DFT results

Q: What does vdW-DF2 give for Cd at the Mn position in MnPdTe (manganese palladium telluride) (R3m, no. 160) (1 in every 8 substituted)?
A: The DOS within ~0.4 eV of E_F is 0.375 states/eV per atom, the spin polarisation in the vicinity of the Fermi level is -18.10 %, the cell spin magnetic moment is 4.838 Bohr magnetons and the maximum atom-resolved spin moment is 4.005 Bohr magnetons.

Task: estimate the r2SCAN meta-GGA result for a neutral missing Cu atom (site 2 of 2) in Cu3SbSe4 (Pmn2_1, no. 31) (32 atoms per supercell).
Answer: DOS within ~0.4 eV of E_F 0.338 states/eV per atom

Q: What does HSE06 hybrid DFT give for Si substituting for C in MgSc2CSb (P2/m) (1 in 6)?
A: The DOS within ~0.4 eV of E_F is 0.364 states/eV per atom.

Task: estimate the HSE06 hybrid DFT result for Al substituting for B in NiB (C2/c) (1 in 16).
Answer: DOS within ~0.4 eV of E_F 0.314 states/eV per atom

Q: What does MS-PBEl give for a neutral missing Pd atom (8-fold site) in Sr3Pd4Bi2Sb2 (strontium palladium bismuth antimonide) (P-3m1, no. 164) (44 atoms per supercell)?
A: The DOS within ~0.4 eV of E_F is 0.397 states/eV per atom.

Q: What does DFT (PBEsol) give for Ru at the Rh position in Ca-La-Rh compound Ca2LaRh (Cmcm, no. 63) (1 in every 6 substituted)?
A: The DOS within ~0.4 eV of E_F is 0.743 states/eV per atom.

Q: What does optB88-vdW give for a neutral S vacancy (site 4 of 8) in ZrWMo2S8 (P3m1) (36-atom cell)?
A: The DOS within ~0.4 eV of E_F is 0.239 states/eV per atom.

Q: What does MS-PBEl give for TaTi3C4 (tantalum titanium carbide) (Cmmm, no. 65)?
A: The DOS within ~0.4 eV of E_F is 0.221 states/eV per atom.

Task: estimate the r2SCAN meta-GGA result for Hf at the Ti position (14-fold site) in Ti6BSb2 (P-62m, no. 189) (1 in every 18 substituted).
Answer: DOS within ~0.4 eV of E_F 0.569 states/eV per atom

Q: What does DFT (PBEsol) give for Sr at the Ba position (18-fold site) in Ba3Ir4Ge16 (barium iridium germanide) (Fmmm, no. 69) (1 in every 6 substituted)?
A: The DOS within ~0.4 eV of E_F is 0.439 states/eV per atom.

Q: What does HSE06 hybrid DFT give for a neutral missing Mn atom in AgMnSnSe4 (silver manganese tin selenide) (Imma, no. 74) (28 atoms per supercell)?
A: The DOS within ~0.4 eV of E_F is 0.233 states/eV per atom, the spin polarisation in the vicinity of the Fermi level is 53.45 %, the cell spin magnetic moment is 8.959 Bohr magnetons and the maximum atom-resolved spin moment is 3.918 Bohr magnetons.

Q: What does r2SCAN meta-GGA give for a neutral Mo antisite on the Nb site (next to 7 Mo, 6 Nb and 1 Pt) in Nb-Mo-Pt compound Nb6Mo5Pt (C2/m, no. 12) (24 atoms per supercell)?
A: The DOS within ~0.4 eV of E_F is 0.572 states/eV per atom.

Task: estimate the r2SCAN+SOC result for NbWTe4 (P-3m1) (remark: doubtful: a reported test of magnetic order or of stability may not show what is said of it).
Answer: DOS within ~0.4 eV of E_F 0.454 states/eV per atom

Q: What does BEEF-vdW give for Ga substituting for Au in Pd2Au (I4/mmm) (1 in 9)?
A: The DOS within ~0.4 eV of E_F is 1.082 states/eV per atom.

Task: estimate the HSE06 hybrid DFT result for UReB4 (uranium rhenium boride) (Cmmm, no. 65).
Answer: DOS within ~0.4 eV of E_F 0.406 states/eV per atom

Q: What does r2SCAN meta-GGA give for Zr at the Hf position (11-fold site) in Hf-Nb-Al compound Hf3NbAl2 (P-3m1, no. 164) (1 in every 18 substituted)?
A: The DOS within ~0.4 eV of E_F is 0.750 states/eV per atom.

Q: What does AM05 give for Sc substituting for Ti in L12 TiPd3 (Pm-3m) (25% Sc) (remark: doubtful: the average over energy may be far from the value at the Fermi level itself, and can even change the other way)?
A: The DOS within ~0.4 eV of E_F is 0.307 states/eV per atom.

Q: What does DFT (PBEsol) give for the Ca-Y-Pt compound Ca3YPt4 (I4/mmm, no. 139)?
A: The DOS within ~0.4 eV of E_F is 0.311 states/eV per atom.

Q: What does r2SCAN-L give for a neutral missing Pt atom (12-fold site) in Ba2CaPt7B2 (barium calcium platinum boride) (C2/m, no. 12) (36 atoms per supercell)?
A: The DOS within ~0.4 eV of E_F is 0.269 states/eV per atom.

Q: What does LDA (VWN) give for Cd2Pt2SiGe (Pmc2_1, no. 26)?
A: The DOS within ~0.4 eV of E_F is 0.335 states/eV per atom.

Task: estimate the r2SCAN meta-GGA result for the neutral Mg self-interstitial in Sr-Mg-Au-Ga compound Sr2MgAu3Ga4 (P-4m2, no. 115) (30 atoms per supercell).
Answer: DOS within ~0.4 eV of E_F 0.431 states/eV per atom

Task: estimate the r2SCAN meta-GGA result for Se at the C position in MAX-phase Ti2GaC (1 in every 8 substituted).
Answer: DOS within ~0.4 eV of E_F 0.407 states/eV per atom

Task: estimate the r2SCAN meta-GGA result for a neutral Pt antisite on the vanadium site in V-Pt compound V2Pt3 (I4/mmm, no. 139) (25 atoms per supercell).
Answer: DOS within ~0.4 eV of E_F 0.832 states/eV per atom

Task: estimate the DFT (PBEsol) result for the Ba-Li-Ag-In compound Ba2LiAg3In4 (P-4m2, no. 115).
Answer: DOS within ~0.4 eV of E_F 0.658 states/eV per atom

Q: What does DFT (PBEsol) give for Si substituting for Bi (5-fold site) in BaRhPdBi2 (P-1) (1 in 12)?
A: The DOS within ~0.4 eV of E_F is 0.589 states/eV per atom.

Q: What does HSE06 hybrid DFT give for a neutral missing Si atom in CoPdSi (cobalt palladium silicide) (P4/nmm, no. 129) (24 atoms per supercell)?
A: The DOS within ~0.4 eV of E_F is 0.218 states/eV per atom, the spin polarisation in the vicinity of the Fermi level is -40.69 %, the cell spin magnetic moment is 9.838 Bohr magnetons and the maximum atom-resolved spin moment is 1.701 Bohr magnetons.

Task: estimate the r2SCAN meta-GGA result for Mn4InCo7Si4 (manganese indium cobalt silicide) (Immm, no. 71) (closely spaced impurity pair).
Answer: DOS within ~0.4 eV of E_F 0.258 states/eV per atom, spin polarisation in the vicinity of the Fermi level 45.97 %, cell spin magnetic moment 44.3 Bohr magnetons and maximum atom-resolved spin moment 3.434 Bohr magnetons

Q: What does DFT-LDA give for LaCo4Si (Cmmm)?
A: The DOS within ~0.4 eV of E_F is 1.448 states/eV per atom, the spin polarisation in the vicinity of the Fermi level is -55.08 % and the maximum atom-resolved spin moment is 0.872 Bohr magnetons.

Task: estimate the r2SCAN+SOC result for the Dy-Pt-Ga compound DyPtGa (Pnma, no. 62).
Answer: DOS within ~0.4 eV of E_F 0.852 states/eV per atom, maximum atom-resolved spin moment 4.628 Bohr magnetons and largest single-atom μ_orb (magnitude) 0.822 Bohr magnetons

Task: estimate the DFT-LDA result for a neutral missing Mg atom in Mg-Cu compound MgCu2 (P6_3/mmc, no. 194) (36 atoms per supercell).
Answer: DOS within ~0.4 eV of E_F 0.366 states/eV per atom

Task: estimate the r2SCAN meta-GGA result for In7As2Sb5 (C2/m, no. 12).
Answer: DOS within ~0.4 eV of E_F 0.500 states/eV per atom

Q: What does BEEF-vdW give for Hf substituting for Ca in SrCa2Pt9 (C2/m) (1 in 6)?
A: The DOS within ~0.4 eV of E_F is 0.610 states/eV per atom.